Calculated properties

- Ga2AlBN2As2 (Pm): WC density of states N(E) averaged over approximately E_F ± 0.4 eV 0.097 states/eV per atom
- Pb3GeSSeTe2 (Pmm2): GGA-PBE reciprocal of the direction-averaged inverse hole effective mass 0.157 m_0
- Na3ICl2 (C2/c): GGA-PBEsol mean atomic volume 26 Å3/atom
- ZrMoCS (P-6m2): PET-OMAD-S (machine-learned potential) arithmetic mean of the Voigt and Reuss shear moduli 86.44 GPa, VRH Young's modulus 224.4 GPa, C11 272.8 GPa, C12 111.5 GPa, C13 155.7 GPa, C33 288.1 GPa
- ordered Sn0.25Ge1.75C (Cm): GGA-PBEsol a-axis lattice constant 13.38 Å, b lattice parameter 3.478 Å, lattice parameter c 8.569 Å
- CdSnHg2S4 (cadmium tin mercury sulfide) (P4/mmm): GGA-PBE mean atomic volume 22 Å3/atom
- diyttrium carbide (Y2C), slab model of the (11-20) surface, around 7 angstroms thick, outermost yttrium swapped out for lutetium: r2SCAN+rVV10 density of states N(E) averaged over approximately E_F ± 0.2 eV 0.666 states/eV per atom
- Nb3CN2 (Immm): GGA-PBE a-axis lattice constant 3.131 Å, b lattice parameter 4.426 Å, lattice parameter c 9.519 Å, ρ 8.024 g/cc, mean nearest-neighbor separation 2.189 Å, minimum atomic pair distance r_min 2.162 Å
- Ge2N2O (Imm2), (110) facet, 11.8 Å thin film: GGA-PBE computed VBM–CBM gap 1.7 eV
- InGaAlN3 (indium gallium aluminum nitride) (P3m1): PET-OMAD-S (machine-learned potential) C44 64.33 GPa, Poisson's ratio (Voigt–Reuss–Hill average) 0.293, Vickers hardness H_V from an empirical formula 11.82 GPa
- BaSr2Ti3O9 (barium strontium titanium oxide) (P-3m1): HSE06 (remark: doubtful: it includes the strain energy of another functional's geometry) energy of mixing ΔE_mix (reference states: BaTiO3 and SrTiO3, both in space group Pm-3m) 4.238 meV/atom
- CaMn2Sb2 (calcium manganese antimonide) (P-3m1), ε_biaxial = -2.4%, strain plane (0001) in the ordered-cell basis: GGA-PBEsol (remark: doubtful) density of states N(E) averaged over approximately E_F ± 0.4 eV 0.418 states/eV per atom